First-principles data

When a charge-neutral VV centre with a single back-site tin in 3C-SiC under an applied strain of (+2, −2, +1.3)% is calculated with VASP (PBE), the zero-field splitting D is 1602 MHz and the transverse zero-field splitting E is 112 MHz.
We ran PBE spin-spin tensor on the NV defect (q = −1) in 3C-SiC with Sn in three back positions and strain components of −0.3%, −0.3% and −2% and found that its zero-field splitting D is 1507 MHz.